Compound  Symmetry  Case  Functional  Remark  Result
tetragonal Ag3 Ti1 Zn12  #123  -  r2SCAN+SOC  -  DOS near EF (about ±0.4 eV) 0.288 states/eV per atom
A15 V3Ge  #223  Ca_V, 1 of 24 replaced  HISS  -  DOS near EF (about ±0.4 eV) 0.572 states/eV per atom
tetragonal Co1 Fe6 Pt1  #139  Cu_Pt, 1 of 4 replaced  GGA-PBEsol  -  DOS near EF (about ±0.4 eV) 0.759 states/eV per atom; spin polarisation of the electronic states near the Fermi level -26.48 %; net magnetic moment of the simulation cell (spin only) 70.89 μ_B; maximum site-projected spin moment 2.728 μ_B
rhombohedral Pd3 Rh1 Te6  #146  Fe_Pd (site 2 of 3), 1 of 12 replaced  vdW-DF2  doubtful  DOS near EF (about ±0.4 eV) 0.534 states/eV per atom
monoclinic Ta2 Te6 W1  #12  -  DFT-LDA  -  DOS near EF (about ±0.4 eV) 0.348 states/eV per atom
cubic O1 Y4  #221  Lu_Y (12-fold site), 1 of 32 replaced  SG4  -  DOS near EF (about ±0.4 eV) 1.194 states/eV per atom
tetragonal Co2 Si2 Zr1  #139  Au_Co, 1 of 10 replaced  GGA-PBEsol  -  DOS near EF (about ±0.4 eV) 0.602 states/eV per atom
TaNb4Mo5  P4/mmm  -  GGA-PBEsol  -  DOS near EF (about ±0.4 eV) 0.701 states/eV per atom
orthorhombic Ag1 Ge4 La2 Pd3  #21  Ga_Ge (site 1 of 3), 1 of 12 replaced  HSE06 hybrid DFT  -  DOS near EF (about ±0.4 eV) 0.380 states/eV per atom
PtNi3Si5  P3m1  neutral Ni vacancy (next to 4 Si), 36-atom cell  HISS  -  DOS near EF (about ±0.4 eV) 0.205 states/eV per atom
tetragonal Cd7 O8 Zn1  #123  -  GGA-PBEsol  doubtful: the average over energy may be far from the value at the Fermi level itself, and can even change the other way  DOS near EF (about ±0.4 eV) 0.205 states/eV per atom
hexagonal Mo2 Nb1 Te8 W1  #187  -  rVV10  -  DOS near EF (about ±0.4 eV) 0.344 states/eV per atom
Pd3Te2  R32  neutral Pd vacancy, 35-atom cell  GGA-PBEsol  -  DOS near EF (about ±0.4 eV) 0.396 states/eV per atom
cubic Cr3 Ni1  #223  Zn_Ni, 1 of 8 replaced  r2SCAN+rVV10  -  DOS near EF (about ±0.4 eV) 1.251 states/eV per atom
tetragonal Al3 B1 Co8  #89  -  r2SCAN meta-GGA  -  DOS near EF (about ±0.4 eV) 0.734 states/eV per atom; spin polarisation of the electronic states near the Fermi level -66.74 %; maximum site-projected spin moment 1.548 μ_B; excess enthalpy over a mechanical mixture of I4/mcm Co2B and I4/mcm Co2Al 46.37 meV per atom
Ag5Al  Pmmn  Zn substituting for Al, 1 in 4  HISS  -  DOS near EF (about ±0.4 eV) 0.240 states/eV per atom
tetragonal Ag1 Mn1 S4 Zn2  #121  Ga_Zn, 1 of 8 replaced  GGA-PBEsol  -  DOS near EF (about ±0.4 eV) 0.267 states/eV per atom; spin polarisation of the electronic states near the Fermi level 99.32 %; net magnetic moment of the simulation cell (spin only) 17 μ_B; maximum site-projected spin moment 3.682 μ_B
orthorhombic Ba2 La1 Pd4 Sn3  #21  Sr_Ba, 1 of 6 replaced  r2SCAN+SOC  -  DOS near EF (about ±0.4 eV) 0.568 states/eV per atom
orthorhombic B4 Mn2 Ta1  #71  C_B (3-fold site), 1 of 20 replaced  GGA-PBEsol  -  DOS near EF (about ±0.4 eV) 0.381 states/eV per atom; net magnetic moment of the simulation cell (spin only) 18.23 μ_B; maximum site-projected spin moment 1.808 μ_B
monoclinic Ag2 Al7 Ca1 Sr2  #12  Sr_i[0], 36-atom simulation cell  r2SCAN+D4  -  DOS near EF (about ±0.4 eV) 0.365 states/eV per atom
tetragonal Al1 Mo1 W2  #131  In_Al, 1 of 8 replaced  HISS  -  DOS near EF (about ±0.4 eV) 0.313 states/eV per atom
Cr3Ge  Pm-3n  -  DFT-LDA  -  DOS near EF (about ±0.4 eV) 0.732 states/eV per atom
monoclinic Mo8 Ta3  #12  Nb_Ta (site 2 of 2), 1 of 9 replaced  r2SCAN meta-GGA  -  DOS near EF (about ±0.4 eV) 0.470 states/eV per atom
monoclinic Mo3 S10 Ti2  #8  -  rVV10  -  DOS near EF (about ±0.4 eV) 0.354 states/eV per atom; Hill-averaged shear modulus GH 30.13 GPa; Young's modulus E in the Hill approximation 76.25 GPa; Voigt-Reuss-Hill Poisson ratio ν_VRH 0.265
trigonal F6 Na2 Ru1  #162  Ru_Na[0], 27-atom simulation cell  r2SCAN meta-GGA  -  DOS near EF (about ±0.4 eV) 0.282 states/eV per atom; spin polarisation of the electronic states near the Fermi level -94.20 %; net magnetic moment of the simulation cell (spin only) 5 μ_B; maximum site-projected spin moment 1.031 μ_B
NiCo2S4  I41/amd  Fe substituting for Ni, 1 in 4  MS0  -  DOS near EF (about ±0.4 eV) 0.554 states/eV per atom
Sc5Co2Au  Fmmm  neutral Co-on-Au antisite, 32-atom cell  DFT-LDA  -  DOS near EF (about ±0.4 eV) 1.064 states/eV per atom
rhombohedral Pd4 Zr3  #148  -  HISS  -  DOS near EF (about ±0.4 eV) 0.470 states/eV per atom
Sn2GeSi  P63mc  neutral Sn vacancy (next to 1 Ge and 3 Sn), 32-atom cell  HSE06 hybrid DFT  -  DOS near EF (about ±0.4 eV) 0.230 states/eV per atom
orthorhombic Ag2 Al4 Cu1  #44  -  rev-vdW-DF2  -  DOS near EF (about ±0.4 eV) 0.330 states/eV per atom
monoclinic As2 Ga5 Sb3  #8  V_Ga[0] (site 2 of 5), 30-atom simulation cell  GGA-PBEsol  doubtful: it relaxed to a cell whose proportions differ from the given one's by over 8%  DOS near EF (about ±0.4 eV) 0.288 states/eV per atom
K2HfTaO6  Fm-3m  neutral Hf vacancy, 40-atom cell  r2SCAN+D3(BJ)-ATM  -  DOS near EF (about ±0.4 eV) 0.759 states/eV per atom